Computed values

formula  symmetry  system  functional  remark  result  lab value
TiNbCuAl5  P4/mmm, #123  Ta at the Nb position, 1 out of 4  r2SCAN  -  lattice constant a 3.798 Å; lattice constant c 8.559 Å; mean distance from the doped site to its 12 nearest neighbours 2.829 Å; change in volume per atom -0.011 %  -
MgZnO2  P3m1  Cu substituting for Zn (site 2 of 2), 1 in 8  PBE+U+D3  -  net spin moment of the cell 1 μB; largest spin moment on one atom 0.570 μB  -
WMoS4  Pmmn, #59  isolated sheet, thickness 1 layer  LDA  -  ionization energy 6.00 eV  -
TiGe2O6  C2  (001) surface, 5.9 Å film  r2SCAN+rVV10  doubtful: it includes the strain energy of another functional's geometry  surface energy 1.76 J/m2  -
SnSi2Ge3  P3m1, #156  Bi at the Ge position (next to 4 Si), 1 out of 12  PBE  -  density of states within about 0.4 eV of the Fermi level 0.156 states/eV per atom  -
LiTi2O4  Imm2  -  r2SCAN  -  density of states within about 0.4 eV of the Fermi level 0.218 states/eV per atom  -
RuB2 (100) surface  Pmmn, #59  11.4 Å thin film  PBEsol  -  mean distance to the nearest neighbour 1.897 Å; distance between the film's outermost nuclei 9.832 Å; shortest distance between two atoms 1.705 Å  -
WSSe  -  neutral Se vacancy in a sheet, in-plane strain εxx = εyy = -1%, 36 atoms per cell  r2SCAN+rVV10  doubtful  electron affinity 3.97 eV  -
MnP (001) surface  Pnma, #62  8.7 Å thin film  PBE  doubtful  density of states within about 0.2 eV of the Fermi level 1.253 states/eV per atom  -
AlB2-type YB2  -  -  TPSS  -  density of states within about 0.4 eV of the Fermi level 0.329 states/eV per atom  -
WS2  -  V substituting for W in a sheet, 8.33% V  LDA  doubtful  net spin moment of the cell 0.337 μB; largest spin moment on one atom 0.099 μB  -
hcp Al (10-10) surface  P63/mmc, #194  12.3 Å thin film  PW91  doubtful: it includes the strain energy of another functional's geometry  surface energy 0.79 J/m2  Al (fcc, Fm-3m): mean surface energy = 1.1 J/m²
NaCl-type AlAs (001) surface  -  13.1 Å thin film  SCAN  -  work function 4.82 eV  -
beta-Sn  I41/amd  -  optB86b-vdW  -  density of states within about 0.2 eV of the Fermi level 0.466 states/eV per atom; mean Fermi velocity 12.89 10⁵ m/s  -
C40 NbGe2 (0001) surface  -  11.4 Å thin film  PBE+rVV10L  doubtful: it includes the strain energy of another functional's geometry  surface energy 2.00 J/m2  -
Ni4Al3Sn  Im-3m, #229  -  r2SCAN  -  lattice constant a 5.875 Å  -